Calculated properties

CoPdPt2N [P4/mmm] / WC / net magnetic moment: 0.40 μB per atom